DFT results

When Ba6Te5Se (C2/m) is calculated with r2SCAN+rVV10 and r2SCAN, the Fröhlich electron-phonon coupling parameter for holes is 2.23, the binding energy E_pol of a hole polaron is 41 meV, the effective mass of the hole polaron is 1.0 m_0 and the mean longitudinal optical phonon energy is 18 meV.

When C8H10K2N2Zn (C2/c) is calculated with r2SCAN+rVV10 and r2SCAN, the Fröhlich electron-phonon coupling parameter for holes is 9.62 and the mean longitudinal optical phonon energy is 28 meV.

We ran r2SCAN on PbSO3 (Pnma) and found that its Fröhlich electron-phonon coupling parameter for holes is 9.38 and its mean longitudinal optical phonon energy is 37 meV.

When MgMoO4 (Cmcm) is calculated with r2SCAN, the Fröhlich electron-phonon coupling parameter for holes is 2.85, the binding energy E_pol of a hole polaron is 215 meV, the effective mass of the hole polaron is 2.9 m_0 and the mean longitudinal optical phonon energy is 72 meV.

When BiSb3Te6 (R-3m) is calculated with r2SCAN+rVV10 and r2SCAN, the Fröhlich electron-phonon coupling parameter for holes is 0.211, the binding energy E_pol of a hole polaron is 3.2 meV, the effective mass of the hole polaron is 0.11 m_0 and the mean longitudinal optical phonon energy is 15 meV.

We ran r2SCAN on open-framework Si (Si24) (Cmcm) and found that its Fröhlich electron-phonon coupling parameter for holes is 0.017, its binding energy E_pol of a hole polaron is 0.59 meV, its effective mass of the hole polaron is 0.30 m_0 and its mean longitudinal optical phonon energy is 35 meV.

When MgInGaF6 (P312) is calculated with r2SCAN, the Fröhlich electron-phonon coupling parameter for holes is 9.61 and the mean longitudinal optical phonon energy is 29 meV.

When CaLa4Cu6S10 (P-1) is calculated with r2SCAN, the Fröhlich electron-phonon coupling parameter for holes is 1.37, the binding energy E_pol of a hole polaron is 44 meV, the effective mass of the hole polaron is 1.1 m_0 and the mean longitudinal optical phonon energy is 31 meV.

We ran r2SCAN+rVV10 and r2SCAN on CsPrZnTe3 (Cmcm) and found that its Fröhlich electron-phonon coupling parameter for holes is 1.78, its binding energy E_pol of a hole polaron is 30 meV, its effective mass of the hole polaron is 0.68 m_0 and its mean longitudinal optical phonon energy is 17 meV.

We ran r2SCAN+rVV10 and r2SCAN on SrCaS2 (P4/nmm) and found that its Fröhlich electron-phonon coupling parameter for holes is 2.27, its binding energy E_pol of a hole polaron is 91 meV, its effective mass of the hole polaron is 1.3 m_0 and its mean longitudinal optical phonon energy is 39 meV.

We ran r2SCAN on PbTiO3 (P2/c) and found that its Fröhlich electron-phonon coupling parameter for holes is 2.97, its binding energy E_pol of a hole polaron is 172 meV, its effective mass of the hole polaron is 2.5 m_0 and its mean longitudinal optical phonon energy is 55 meV.

When CoAsO4 (I41md) is calculated with r2SCAN+U, the Fröhlich electron-phonon coupling parameter for holes is 2.52, the binding energy E_pol of a hole polaron is 180 meV, the effective mass of the hole polaron is 5.5 m_0 and the mean longitudinal optical phonon energy is 69 meV.

When CH4N3Rb (Pnma) is calculated with r2SCAN+rVV10 and r2SCAN, the Fröhlich electron-phonon coupling parameter for holes is 7.29 and the mean longitudinal optical phonon energy is 32 meV.

When Ba2CuF7 (C2/c) is calculated with r2SCAN, the Fröhlich electron-phonon coupling parameter for holes is 25.7 and the mean longitudinal optical phonon energy is 29 meV.

When LaAgTa2O7 (I-4m2) is calculated with r2SCAN, the Fröhlich electron-phonon coupling parameter for holes is 9.08 and the mean longitudinal optical phonon energy is 58 meV.

We ran r2SCAN+rVV10 and r2SCAN on RbErZnTe3 (Cmcm) and found that its Fröhlich electron-phonon coupling parameter for holes is 1.54, its binding energy E_pol of a hole polaron is 27 meV, its effective mass of the hole polaron is 0.56 m_0 and its mean longitudinal optical phonon energy is 17 meV.